crystal; symmetry; system; method; remark; result
3C-SiC; F4̄3m; Ca atom occupying a C lattice site (Ca_C), charge +3, 1 unpaired electron, Ca relaxed off the site, no free-carrier scattering, 1e20 defects/cm³; r2SCAN + T-matrix and Boltzmann transport; "this method missed its lab check on dopants that give free carriers; the defect's scattering is probably a little low; leaves out scattering by the defect's spin or reorientation"; "mean phonon-defect scattering rate from the force-constant change alone (2 THz) 0.63 ns⁻¹; mean phonon-defect scattering rate from the force-constant change alone (3 THz) 6.2 ns⁻¹; mean phonon-defect scattering rate from the force-constant change alone (4 THz) 190 ns⁻¹; mean phonon-defect scattering rate from the force-constant change alone (6 THz) 130 ns⁻¹; mean phonon-defect scattering rate from the force-constant change alone (8 THz) 210 ns⁻¹; mean phonon-defect scattering rate from the force-constant change alone (12 THz) 180 ns⁻¹"
cubic In₂O₃; -; Cu atom occupying an In lattice site (Cu_In), S6-symmetric In site, neutral, 2 unpaired electrons, 1e20 defects/cm³; r2SCAN + T-matrix and Boltzmann transport; "this method missed its lab check; leaves out scattering by the defect's spin or reorientation"; "mean phonon-defect scattering rate from the force-constant change alone (0.5 THz) 0.0079 ns⁻¹; mean phonon-defect scattering rate from the force-constant change alone (1 THz) 0.11 ns⁻¹; mean phonon-defect scattering rate from the force-constant change alone (1.5 THz) 0.49 ns⁻¹; mean phonon-defect scattering rate from the force-constant change alone (2 THz) 1.6 ns⁻¹; mean phonon-defect scattering rate from the force-constant change alone (3 THz) 17 ns⁻¹; mean phonon-defect scattering rate from the force-constant change alone (4 THz) 23 ns⁻¹"
B1 MgO; -; Na atom occupying a Mg lattice site (Na_Mg), charge -1, no free-carrier scattering, 1e20 defects/cm³; HSE06 (partly with r2SCAN force constants) + T-matrix and Boltzmann transport; "the same calculation in r2SCAN missed its lab check on dopants that give free carriers; the defect's scattering is probably a little low"; "mean phonon-defect scattering rate from the force-constant change alone (2 THz) 0.047 ns⁻¹; mean phonon-defect scattering rate from the force-constant change alone (3 THz) 0.27 ns⁻¹; mean phonon-defect scattering rate from the force-constant change alone (4 THz) 0.90 ns⁻¹; mean phonon-defect scattering rate from the force-constant change alone (6 THz) 5.3 ns⁻¹; mean phonon-defect scattering rate from the force-constant change alone (8 THz) 40 ns⁻¹; mean phonon-defect scattering rate from the force-constant change alone (12 THz) 82 ns⁻¹"
β-Ga2O3; C2/m; Li on Ga's site, tetrahedral Ga site, charge -2, no free-carrier scattering, 1e20 defects/cm³; HSE06 (partly with r2SCAN force constants) + T-matrix and Boltzmann transport; "the same calculation in r2SCAN missed its lab check on dopants that give free carriers; the defect's scattering is probably a little low; the change in the bonds probably reaches beyond the atoms calculated; the longest shear waves are probably too slow"; mean phonon-defect scattering rate from the force-constant change alone (1 THz) 0.36 ns⁻¹
diamond (C); -; substitutional Si atom (Si_C), neutral, 1e20 defects/cm³; PBEsol (partly with r2SCAN force constants) + T-matrix and Boltzmann transport; the same calculation in r2SCAN missed its lab check; "mean phonon-defect scattering rate from the force-constant change alone (4 THz) 0.078 ns⁻¹; mean phonon-defect scattering rate from the force-constant change alone (6 THz) 0.41 ns⁻¹; mean phonon-defect scattering rate from the force-constant change alone (8 THz) 1.4 ns⁻¹; mean phonon-defect scattering rate from the force-constant change alone (12 THz) 9.4 ns⁻¹; mean phonon-defect scattering rate from the force-constant change alone (16 THz) 76 ns⁻¹; mean phonon-defect scattering rate from the force-constant change alone (24 THz) 59 ns⁻¹"
cubic GaAs; -; Na in an interstitial position (Naᵢ), charge +1, no free-carrier scattering, 1e20 defects/cm³; HSE06 (partly with r2SCAN force constants) + T-matrix and Boltzmann transport; "the same calculation in r2SCAN missed its lab check on dopants that give free carriers; the defect's scattering is probably a little low"; "mean phonon-defect scattering rate from the force-constant change alone (0.5 THz) 0.0079 ns⁻¹; mean phonon-defect scattering rate from the force-constant change alone (1 THz) 0.17 ns⁻¹; mean phonon-defect scattering rate from the force-constant change alone (1.5 THz) 1.3 ns⁻¹; mean phonon-defect scattering rate from the force-constant change alone (2 THz) 16 ns⁻¹; mean phonon-defect scattering rate from the force-constant change alone (3 THz) 71 ns⁻¹; mean phonon-defect scattering rate from the force-constant change alone (4 THz) 18 ns⁻¹"
wurtzite ZnO; -; La atom occupying a Zn lattice site (La_Zn), charge +1, no free-carrier scattering, 1e20 defects/cm³; r2SCAN + T-matrix and Boltzmann transport; "this method missed its lab check on dopants that give free carriers; the defect's scattering is probably a little low"; "mean phonon-defect scattering rate from the force-constant change alone (1.5 THz) 25 ns⁻¹; mean phonon-defect scattering rate from the force-constant change alone (2 THz) 130 ns⁻¹; mean phonon-defect scattering rate from the force-constant change alone (3 THz) 58 ns⁻¹; mean phonon-defect scattering rate from the force-constant change alone (4 THz) 35 ns⁻¹"
rhombohedral ZnInGaO₄; R3m; Al atom occupying an In lattice site (Al_In), ordered model, neutral, 1e20 defects/cm³; PBEsol (partly with r2SCAN force constants) + T-matrix and Boltzmann transport; "the same calculation in r2SCAN missed its lab check; the real, disordered material conducts heat much less well"; "mean phonon-defect scattering rate from the force-constant change alone (0.5 THz) 0.0043 ns⁻¹; mean phonon-defect scattering rate from the force-constant change alone (1 THz) 0.064 ns⁻¹; mean phonon-defect scattering rate from the force-constant change alone (1.5 THz) 0.32 ns⁻¹; mean phonon-defect scattering rate from the force-constant change alone (2 THz) 0.95 ns⁻¹; mean phonon-defect scattering rate from the force-constant change alone (3 THz) 11 ns⁻¹; mean phonon-defect scattering rate from the force-constant change alone (4 THz) 15 ns⁻¹"
α-Al2O3; R-3c; Ge on Al's site, charge -3, Ge relaxed off the site, no free-carrier scattering, 1e20 defects/cm³; r2SCAN + T-matrix and Boltzmann transport; "this method missed its lab check on dopants that give free carriers; the defect's scattering is probably a little low"; "mean phonon-defect scattering rate from the force-constant change alone (2 THz) 4.8 ns⁻¹; mean phonon-defect scattering rate from the force-constant change alone (3 THz) 37 ns⁻¹; mean phonon-defect scattering rate from the force-constant change alone (4 THz) 170 ns⁻¹; mean phonon-defect scattering rate from the force-constant change alone (6 THz) 390 ns⁻¹; mean phonon-defect scattering rate from the force-constant change alone (8 THz) 280 ns⁻¹; mean phonon-defect scattering rate from the force-constant change alone (12 THz) 300 ns⁻¹"
zinc-blende InP; F4̄3m; Ta atom occupying an In lattice site (Ta_In), neutral, 2 unpaired electrons, 1e20 defects/cm³; HSE06 (partly with r2SCAN force constants) + T-matrix and Boltzmann transport; "the same calculation in r2SCAN missed its lab check; leaves out scattering by the defect's spin or reorientation; from a small supercell, whose images affect the defect strongly"; "mean phonon-defect scattering rate from the force-constant change alone (0.5 THz) 0.013 ns⁻¹; mean phonon-defect scattering rate from the force-constant change alone (1 THz) 0.29 ns⁻¹; mean phonon-defect scattering rate from the force-constant change alone (1.5 THz) 2.8 ns⁻¹; mean phonon-defect scattering rate from the force-constant change alone (2 THz) 19 ns⁻¹; mean phonon-defect scattering rate from the force-constant change alone (3 THz) 18 ns⁻¹"
wurtzite GaN; P6₃mc; H atom occupying a N lattice site (H_N), neutral, H relaxed off the site, like an interstitial beside a vacancy, 1e20 defects/cm³; PBEsol (partly with r2SCAN force constants) + T-matrix and Boltzmann transport; "the same calculation in r2SCAN missed its lab check; from a small supercell, whose images affect the defect strongly"; "mean phonon-defect scattering rate from the force-constant change alone (1 THz) 0.61 ns⁻¹; mean phonon-defect scattering rate from the force-constant change alone (1.5 THz) 4.5 ns⁻¹; mean phonon-defect scattering rate from the force-constant change alone (2 THz) 30 ns⁻¹; mean phonon-defect scattering rate from the force-constant change alone (3 THz) 99 ns⁻¹; mean phonon-defect scattering rate from the force-constant change alone (4 THz) 75 ns⁻¹; mean phonon-defect scattering rate from the force-constant change alone (6 THz) 72 ns⁻¹"
zinc-blende Ge₀.₅Si₀.₅; -; Br atom occupying a Ge lattice site (Br_Ge), ordered model, charge +1, no free-carrier scattering, 1e20 defects/cm³; PBEsol (partly with r2SCAN force constants) + T-matrix and Boltzmann transport; "the same calculation in r2SCAN missed its lab check on dopants that give free carriers; rough, as its electronic state depends on the k-points; the real, disordered material conducts heat much less well"; "mean phonon-defect scattering rate from the force-constant change alone (0.5 THz) 0.091 ns⁻¹; mean phonon-defect scattering rate from the force-constant change alone (1 THz) 1.7 ns⁻¹; mean phonon-defect scattering rate from the force-constant change alone (1.5 THz) 20 ns⁻¹; mean phonon-defect scattering rate from the force-constant change alone (2 THz) 150 ns⁻¹; mean phonon-defect scattering rate from the force-constant change alone (3 THz) 95 ns⁻¹; mean phonon-defect scattering rate from the force-constant change alone (4 THz) 110 ns⁻¹"
cubic AlSb; F4̄3m; Si atom occupying an Al lattice site (Si_Al), charge +1, no free-carrier scattering, 1e20 defects/cm³; PBEsol (partly with r2SCAN force constants) + T-matrix and Boltzmann transport; "the same calculation in r2SCAN missed its lab check on dopants that give free carriers; the defect's scattering is probably a little low"; "mean phonon-defect scattering rate from the force-constant change alone (0.5 THz) 0.0059 ns⁻¹; mean phonon-defect scattering rate from the force-constant change alone (1 THz) 0.16 ns⁻¹; mean phonon-defect scattering rate from the force-constant change alone (1.5 THz) 5.9 ns⁻¹; mean phonon-defect scattering rate from the force-constant change alone (2 THz) 23 ns⁻¹; mean phonon-defect scattering rate from the force-constant change alone (3 THz) 18 ns⁻¹"
cubic BN; F4̄3m; Si atom occupying a N lattice site (Si_N), charge +2, 3 unpaired electrons, no free-carrier scattering, 1e20 defects/cm³; PBEsol (partly with r2SCAN force constants) + T-matrix and Boltzmann transport; "the same calculation in r2SCAN missed its lab check on dopants that give free carriers; the defect's scattering is probably a little low; leaves out scattering by the defect's spin or reorientation; from a small supercell, whose images affect the defect strongly"; "mean phonon-defect scattering rate from the force-constant change alone (3 THz) 0.12 ns⁻¹; mean phonon-defect scattering rate from the force-constant change alone (4 THz) 0.39 ns⁻¹; mean phonon-defect scattering rate from the force-constant change alone (6 THz) 2.1 ns⁻¹; mean phonon-defect scattering rate from the force-constant change alone (8 THz) 7.5 ns⁻¹; mean phonon-defect scattering rate from the force-constant change alone (12 THz) 170 ns⁻¹; mean phonon-defect scattering rate from the force-constant change alone (16 THz) 150 ns⁻¹"
cubic BAs; F-43m; interstitial C, charge +1, 1 unpaired electron, no free-carrier scattering, 1e20 defects/cm³; r2SCAN + T-matrix and Boltzmann transport; "this method missed its lab check on dopants that give free carriers; leaves out scattering by the defect's spin or reorientation"; "mean phonon-defect scattering rate from the force-constant change alone (1.5 THz) 0.68 ns⁻¹; mean phonon-defect scattering rate from the force-constant change alone (2 THz) 2.7 ns⁻¹; mean phonon-defect scattering rate from the force-constant change alone (3 THz) 30 ns⁻¹; mean phonon-defect scattering rate from the force-constant change alone (4 THz) 88 ns⁻¹; mean phonon-defect scattering rate from the force-constant change alone (6 THz) 43 ns⁻¹; mean phonon-defect scattering rate from the force-constant change alone (8 THz) 33 ns⁻¹"
zinc-blende InAs; -; F atom occupying an As lattice site (F_As), charge +2, F relaxed off the site, no free-carrier scattering, 1e20 defects/cm³; PBEsol (partly with r2SCAN force constants) + T-matrix and Boltzmann transport; "the same calculation in r2SCAN missed its lab check on dopants that give free carriers; the defect's scattering is probably a little low; the host's gap nearly or wholly closes in this functional; rough, as a distortion around the defect is nearly unstable"; "mean phonon-defect scattering rate from the force-constant change alone (0.5 THz) 1.6 ns⁻¹; mean phonon-defect scattering rate from the force-constant change alone (1 THz) 94 ns⁻¹; mean phonon-defect scattering rate from the force-constant change alone (1.5 THz) 73 ns⁻¹; mean phonon-defect scattering rate from the force-constant change alone (2 THz) 78 ns⁻¹"